[r2SCAN-D4/SMD//B3LYP-D4] OH⁻/N(CH3)4⁺ etching of the Si-H bond of SiF3-H in water, extra explicit H2O: 3, etchant: 1 mol/L, preassociated, mechanism: associative, path: alternative to lowest found (remark: this method missed its lab check; rough, as a constrained structure stands in for a saddle): largest free energy barrier at 25 °C measured from the reactants or any preceding minimum = 86.5 kJ/mol
[ωB97M-V/C-PCM//B3LYP-D4] attack by water, facilitated by aqueous H2PO4⁻, that cleaves the Si–N linkage of a Si(NHSiH3)3-NH2 cluster representing silicon nitride, microsolvated by 3 extra waters, 1 mol/L etchant, associative route (remark: this method missed its lab check; another of the molecules may react from a side branch more easily; ωB97M-V's Si-N barriers are far below those from measured etch rates): largest free energy barrier at 25 °C measured from the reactants or any preceding minimum = 52.9 kJ/mol
[LC-ωPBE-D3(BJ)/SMD//B3LYP-D4] reaction of H3PO4 with the yttrium silicate model compound Y(OH)2(H2O)-OSi(OH)3 to break the Y–O bond under aqueous conditions, with 3 extra explicit water molecules and 1 M etchant, route where the new group first attaches to the metal (remark: this method missed its lab check; the metal has fewer neighbors than in many solids, so may react far more easily than its film; the metal may hold too few waters; ωB97M-V's barriers on metals are below measured ones; forms with a further bridge, which can be much lower, were left out): largest free energy barrier at 25 °C measured from the reactants or any preceding minimum = 40.9 kJ/mol, per-bond log10 TST rate (rate in s⁻¹) for 1 M etchant at T = 25 °C = 5.6
[r2SCAN-D4/SMD//B3LYP-D4] Si–N bond cleavage in the silicon nitride cluster model Si(NH2)(OH)2-NHSiH3 by HF with H3PO4 in aqueous solution, 3 additional explicit water molecules, 1 M preassociated etchant, associative pathway (remark: this method missed its lab check; probably overstates the barrier, as another protonated group would leave first; ωB97M-V's Si-N barriers are far below those from measured etch rates): largest free energy barrier at 25 °C measured from the reactants or any preceding minimum = 54.1 kJ/mol, common logarithm of the transition-state theory (TST) rate per bond per second with 1 molar pre-associated etchant at 25 °C = 3.3
[ωB97M-V/SMD//B3LYP-D4] breaking of the Si-O bond in a cluster model of SiGe, SiH(GeH3)2-OH, on reaction with HF in the aqueous phase, microsolvated by 3 extra waters, 1 mol/L etchant, associative route (remark: this method missed its lab check): largest free energy barrier at 25 °C measured from the reactants or any preceding minimum = 57.5 kJ/mol, per-bond log10 TST rate (rate in s⁻¹) for 1 M etchant at T = 25 °C = 2.7, base-10 logarithm of the second-order rate constant per bond in L/(mol·s) from the Eyring equation at 25 °C and infinite dilution = 2.7
[PBE0-D3(BJ)/SMD//B3LYP-D4] breaking of the W-O bond in a cluster model of WO3, WO2(OH)-OWO2OH, on reaction with HCl in the aqueous phase, alternative to the lowest reaction path found, bond from metal to entering group formed first, 3 extra explicit waters, c(etchant) = 1 mol/L, etchant fragments already together (remark: this method missed its lab check; the metal has fewer neighbors than in many solids, so may react far more easily than its film; the metal may hold too few waters; ωB97M-V's barriers on metals are below measured ones; forms with a further bridge, which can be much lower, were left out): largest free energy barrier at 25 °C measured from the reactants or any preceding minimum = 47.5 kJ/mol
[ωB97M-V/SMD//B3LYP-D4] the aqueous cleavage of the Si-Si bond of Si(SiH3)(OH)2-SiH3 (a cluster model of silicon) by OH⁻, 2 further explicit waters, etchant at 1 mol/L, associative path (remark: this method missed its lab check): largest free energy barrier at 25 °C measured from the reactants or any preceding minimum = 44.1 kJ/mol, per-bond log10 TST rate (rate in s⁻¹) for 1 M etchant at T = 25 °C = 5.1, base-10 logarithm of the second-order rate constant per bond in L/(mol·s) from the Eyring equation at 25 °C and infinite dilution = 9.3
[ωB97M-V/SMD//B3LYP-D4] Si–O bond-breaking reaction of Si(OSiH3)2F-OSiH3 (SiO2 cluster model) in water with NH2OH as the O-nucleophile, microsolvated by 3 extra waters, 1 mol/L etchant, associative route (remark: this method missed its lab check): largest free energy barrier at 25 °C measured from the reactants or any preceding minimum = 72.7 kJ/mol, per-bond log10 TST rate (rate in s⁻¹) for 1 M etchant at T = 25 °C = 0.1, base-10 logarithm of the second-order rate constant per bond in L/(mol·s) from the Eyring equation at 25 °C and infinite dilution = 0.1
[ωB97M-V/SMD//B3LYP-D4] the aqueous cleavage of the Si-N bond of Si(NH2)3-NH2 (a cluster model of silicon nitride) by water, no further explicit waters, etchant at 1 mol/L, associative path (remark: this method missed its lab check; ωB97M-V's Si-N barriers are far below those from measured etch rates): largest free energy barrier at 25 °C measured from the reactants or any preceding minimum = 97.3 kJ/mol, log10 of the per-bond transition state theory rate in s⁻¹ at 25 °C in pure H2O = -4.2
[PBE0-D3(BJ)/SMD//B3LYP-D4] cleavage of the Si–H bond in the SiH(GeH3)(OH)–H cluster model of SiGe by OH⁻ in aqueous solution, extra explicit waters: 3, etchant: 1 M, mechanism: associative, path: alternative to the lowest found (remark: this method missed its lab check): largest free energy barrier at 25 °C measured from the reactants or any preceding minimum = 59.8 kJ/mol
[DLPNO-CCSD(T)/CBS//B3LYP-D4 plus ωB97M-V/SMD solvation] aqueous cleavage of the Si-H bond of SiF3-H by F⁻ with NH4⁺, 3 additional explicit water molecules, 1 M preassociated etchant, associative pathway (remark: this method missed its lab check): largest free energy barrier at 25 °C measured from the reactants or any preceding minimum = 78.3 kJ/mol, common logarithm of the transition-state theory (TST) rate per bond per second with 1 molar pre-associated etchant at 25 °C = -0.9
[LC-ωPBE-D3(BJ)/SMD//B3LYP-D4] the aqueous cleavage of the Si-N bond of Si(NH2)3-NH2 (a cluster model of silicon nitride) by HF, 1 further explicit water, etchant at 1 mol/L, an alternative to the lowest path found, associative path (remark: this method missed its lab check; ωB97M-V's Si-N barriers are far below those from measured etch rates): largest free energy barrier at 25 °C measured from the reactants or any preceding minimum = 21.5 kJ/mol
[ωB97M-V/C-PCM//B3LYP-D4] aqueous cleavage of the P-O bond of PO(OH)2-OPO(OH)2 (a cluster model of phosphosilicate glass) by F⁻, 3 explicit H2O added, c(etchant) = 1 mol/L, alternative path other than the lowest found, dissociative (remark: this method missed its lab check; rough, as a constrained structure stands in for a saddle): largest free energy barrier at 25 °C measured from the reactants or any preceding minimum = 120.1 kJ/mol
[ωB97M-V/SMD//B3LYP-D4] the aqueous cleavage of the Ga-O bond of Ga(OH)2(H2O)-OIn(OH)2(H2O) (a cluster model of an oxide of In, Ga, Zn or Sn, such as IGZO or ITO) by HF with H3O⁺, 3 further explicit waters, etchant at 1 mol/L, its parts already together, a path on which the metal first binds the new group (remark: this method missed its lab check; the metal has fewer neighbors than in many solids, so may react far more easily than its film; the metal may hold too few waters; ωB97M-V's barriers on metals are below measured ones; forms with a further bridge, which can be much lower, were left out): largest free energy barrier at 25 °C measured from the reactants or any preceding minimum = 29.1 kJ/mol, common logarithm of the transition-state theory (TST) rate per bond per second with 1 molar pre-associated etchant at 25 °C = 7.7
[ωB97M-V/SMD//B3LYP-D4] tin–oxygen bond rupture by the combined action of HF and H3O⁺ in water for the SnF3–OSi(OH)3 cluster representing tin silicate, via initial addition of the incoming ligand to the metal, 1 M etchant as a preformed complex, 3 added explicit waters (remark: this method missed its lab check; the metal has fewer neighbors than in many solids, so may react far more easily than its film; the metal may hold too few waters; ωB97M-V's barriers on metals are below measured ones; forms with a further bridge, which can be much lower, were left out): largest free energy barrier at 25 °C measured from the reactants or any preceding minimum = 31.2 kJ/mol, common logarithm of the transition-state theory (TST) rate per bond per second with 1 molar pre-associated etchant at 25 °C = 7.3
[PBE0-D3(BJ)/SMD//B3LYP-D4] aqueous-phase scission of the Si-N linkage of the cluster Si(NH2)3-N(SiH3)2 (model for Si3N4) by H2O2, keeping the O-O bond of H2O2 unbroken, extra explicit waters: 3, etchant: 1 M, mechanism: associative, path: alternative to the lowest found (remark: this method missed its lab check; ωB97M-V's Si-N barriers are far below those from measured etch rates): largest free energy barrier at 25 °C measured from the reactants or any preceding minimum = 83.5 kJ/mol
[LC-ωPBE-D3(BJ)/SMD//B3LYP-D4] aqueous-phase scission of the germanium–silicon bond in GeH2(SiH3)-SiH3 (a molecular model for SiGe) by the HF2⁻ ion, 1 M etchant, +2 explicit H2O, direct reaction, no adduct formed (remark: this method missed its lab check; ωB97M-V's barriers for Ge and SiGe are far above those from measured etch rates): largest free energy barrier at 25 °C measured from the reactants or any preceding minimum = 168.5 kJ/mol, per-bond log10 TST rate (rate in s⁻¹) for 1 M etchant at T = 25 °C = -16.7
[ωB97M-V/C-PCM//B3LYP-D4] Ga-O bond cleavage by H3PO4 in aqueous solution in Ga(OH)2(H2O)-OZn(OH)(H2O)2 (a cluster model for In, Ga, Zn or Sn oxides such as IGZO or ITO), with 3 more explicit water molecules and 1 mol dm⁻³ etchant, entering group attaches to the metal first, not the most favourable route found (remark: this method missed its lab check; the metal has fewer neighbors than in many solids, so may react far more easily than its film; the metal may hold too few waters; ωB97M-V's barriers on metals are below measured ones; forms with a further bridge, which can be much lower, were left out): largest free energy barrier at 25 °C measured from the reactants or any preceding minimum = 62.8 kJ/mol
[PBE0-D3(BJ)/SMD//B3LYP-D4] the aqueous cleavage of the Si-Ge bond of SiH2(GeH3)-GeH3 (a cluster model of SiGe) by HF, 1 further explicit water, etchant at 1 mol/L, associative path (remark: this method missed its lab check; ωB97M-V's barriers for Ge and SiGe are far above those from measured etch rates): largest free energy barrier at 25 °C measured from the reactants or any preceding minimum = 139.1 kJ/mol, per-bond log10 TST rate (rate in s⁻¹) for 1 M etchant at T = 25 °C = -11.6
[r2SCAN-D4/SMD//B3LYP-D4] breaking of the Si-O bond in a cluster model of SiO2, Si(OSiH3)(OH)2-OSiH3, on reaction with F⁻ in the aqueous phase, microsolvated by 6 extra waters, 1 mol/L etchant, associative route (remark: this method missed its lab check): largest free energy barrier at 25 °C measured from the reactants or any preceding minimum = 52.2 kJ/mol, per-bond log10 TST rate (rate in s⁻¹) for 1 M etchant at T = 25 °C = 3.7
[PBE0-D3(BJ)/SMD//B3LYP-D4] aqueous cleavage of the Si-O bond of Si(CH3)2-O in the ring Si(CH3)2O(SiH2O)2 (a cluster model of a low-k organosilicate) by HF with H3O⁺, direct mechanism with no adduct intermediate, 3 additional explicit waters, preformed etchant complex at 1 mol/L (remark: this method missed its lab check): largest free energy barrier at 25 °C measured from the reactants or any preceding minimum = 88.3 kJ/mol, common logarithm of the transition-state theory (TST) rate per bond per second with 1 molar pre-associated etchant at 25 °C = -2.7
[ωB97M-V/C-PCM//B3LYP-D4] aqueous cleavage of the Si-P bond of SiH2(OH)-PH2 (a cluster model of phosphorus-doped silicon) by F⁻ with NH4⁺, extra explicit H2O: 3, etchant: 1 mol/L, preassociated, mechanism: associative, path: alternative to lowest found (remark: this method missed its lab check): largest free energy barrier at 25 °C measured from the reactants or any preceding minimum = 42.8 kJ/mol
[ωB97M-V/SMD//B3LYP-D4] wet-chemical scission of the organosilicate low-k model compound Si(CH3)2(OH)–OSi(OH)3 at its Si–O bond by HF combined with H3PO4 in aqueous medium, 3 additional explicit water molecules, 1 M preassociated etchant, associative pathway (remark: this method missed its lab check): largest free energy barrier at 25 °C measured from the reactants or any preceding minimum = 82.6 kJ/mol, common logarithm of the transition-state theory (TST) rate per bond per second with 1 molar pre-associated etchant at 25 °C = -1.7
[ωB97M-V/SMD//B3LYP-D4] OH⁻-mediated Si–N bond breaking in the SiF3-N(SiH3)2 cluster model of silicon nitride in water, microsolvated by 2 extra waters, 1 mol/L etchant, associative route (remark: this method missed its lab check; ωB97M-V's Si-N barriers are far below those from measured etch rates): largest free energy barrier at 25 °C measured from the reactants or any preceding minimum = 83.0 kJ/mol, per-bond log10 TST rate (rate in s⁻¹) for 1 M etchant at T = 25 °C = -1.8